DFT results

GGA-PBE predicts that TaMoN2 (P63/mmc) (remark: doubtful: the cell's symmetry or starting geometry may have kept it from a lower structure) has a near-Fermi-level density of states (DOS, window half-width ≈ 0.4 eV) of 0.275 states/eV per atom.

HSE06+D3(BJ)-ATM gives the (100) face of LaAgOS (lanthanum silver oxysulfide) (P4/nmm) (16.4 Å thick layer) a computed minimum direct energy gap of 2.040 eV.

vdW-DF-cx gives a 2D slab of La2TeI2 (R-3m) (number of layers: 2) a computed E_gap of 0.0 eV.

r²SCAN predicts that a neutral In vacancy (next to 1 As, 2 P and 1 Sb) in In6P4SbAs (C222) (24-atom cell) has an average outward relaxation of the first-neighbor shell around the defect of -0.639 Å and a greatest distance moved by any host atom of 2.239 Å.

GGA-PBE gives the (10-10) surface of MgZnSe2 (P63mc) (10.8 Å film) a γ_surf of 0.4 J/m².

GGA-PBEsol predicts that neutral V(Ge) (site 4 of 5) in Ge5Si7 (P3m1) (36-atom supercell) (remark: doubtful) has a total spin moment per cell of 0.169 μB and a highest spin moment of any atom of 0.012 μB.

GGA-PBE gives the (010) face of ZrO2 (zirconium dioxide) (Pca21) (10.2 Å thick layer) an ionization potential (IP) of 7.0 eV.

HSEsol gives Al4P3As (R3m) a computed widest band gap in the vicinity of the Fermi level of 1.952 eV and a computed ε(lowest unoccupied) − ε(highest occupied) of 1.952 eV.

GGA-PBE gives Bi substituting for Ti in SrTiO3 (Pm) (1 in 6) a total spin moment per cell of 0.995 μB and a highest spin moment of any atom of 0.205 μB.

DFT-LDA gives a (110) film of FeN (about 9 Å thick) a near-Fermi-level density of states (DOS, window half-width ≈ 0.2 eV) of 0.677 states/eV per atom.

rev-vdW-DF2 predicts that a 2D slab of Ge2TeSe (Pmc21) (number of layers: 2) (remark: doubtful: the cells may differ in a second way, such as a distortion that only some of them made, so their differences needn't come from the stated change) has an ionization potential (IP) of 4.4 eV.

PBEsol+U gives LiCuS (P42/mmc) a conduction-band effective mass of 0.16 m0.

GGA-PBE predicts that CoRhFe2 (Cmcm) has a lattice constant a of 5.863 Å, a b-axis lattice constant of 8.310 Å, a c of 4.126 Å, a mass density of 9.037 g/cm^3, a mean distance to the closest neighbouring atom of 2.497 Å and a shortest nearest-neighbor distance of 2.487 Å.

rigid-ion Morse (force field) gives the (100) face of MgSiO3 (magnesium metasilicate) (C2/m) (5.2 Å thick layer) a γ_surf of 1.2 J/m².

PBE0@PBE gives a (100)-oriented Zn4MgS5 surface (I-4) (8.6 Å thick layer) a computed minimum direct energy gap of 3.550 eV.

GGA-PBE gives VTa2C3 (P-3m1) a volume of 11 Å³/atom.

GGA-PBEsol predicts that neutral V(C) (next to 1 Mo and 3 Si) in MoSiC2 (P63mc) (32-atom supercell) has a near-Fermi-level density of states (DOS, window half-width ≈ 0.4 eV) of 0.482 states/eV per atom.

GGA-PBEsol predicts that neutral O(i) in KI (potassium iodide) (Fm-3m) (K-rich limit, 32-atom supercell) has a ΔEf of 0.4 eV.

r²SCAN+rVV10 gives hexagonal molybdenum ditelluride (remark: doubtful: two programs disagree under rev-vdW-DF2) a directionally averaged hole effective mass (harmonic mean) of 1.358 m0.

GGA-PBE gives a (100)-oriented NbTa2Ti3C6 surface (C2/m) (14.0 Å thick layer) a computed E_gap of 0.0 eV.

SCAN predicts that TiZr2Pb3O9 (Pm) (remark: doubtful: it includes the strain energy of another functional's geometry) has an E_f of -2.7 eV atom⁻¹.

DFT-LDA predicts that a 2D slab of B2O3 (boron trioxide) (R-3c) (number of layers: 4) has a directionally averaged hole effective mass (harmonic mean) of 1.270 m0.

r²SCAN gives a (110)-oriented tetragonal silver thiogallate surface (6.1 Å thick layer) an ionization potential (IP) of 6.2 eV.

DFT-LDA gives the (001) surface of FeAsS (P21/c) (7.8 Å film) (remark: doubtful) a WF of 5.1 eV.

HSE06@PBE gives the (010) face of HfSiO4 (hafnium orthosilicate) (Cmmm) (13.0 Å thick layer) an ionization potential (IP) of 8.5 eV.

GGA-PBE predicts that Nb5Te4 (I4/m) (remark: doubtful: it includes the strain energy of another functional's geometry) has an E_f of -0.3 eV atom⁻¹.

GGA-PBE predicts that Ba(Sr) in Cu2SrO2 (Fddd) (on 1 of 6 sublattice sites) has a substitution energy of 0.1 eV.

SevenNet-0 (machine-learned potential) predicts that Cd5SeTe4 (R3m) has a bulk modulus B0 of 35 GPa.

GGA-PBE predicts that a (10-10)-oriented wurtzite boron phosphide surface (11.0 Å thick layer) has an ionization potential (IP) of 5.0 eV.

PBE+D3(BJ) gives a (0001)-oriented hexagonal lutetia surface (17.2 Å thick layer) an ionization potential (IP) of 6.5 eV.

PBE+D3(BJ) gives a sheet of ε-InSe (P-6m2) (3 layers) a mean distance to the closest neighbouring atom of 2.659 Å, a height difference Δz between the highest and lowest atoms of 21.97 Å and a mean interlayer d-spacing of 8.295 Å.

HSE06@PBE gives NaKF2 (R-3m) a computed E_gap of 8.3 eV.